At the r2SCAN+rVV10 level, Ti2TcOs [Fm-3m] shows a net magnetic moment μ of 0.00 μ_B/atom.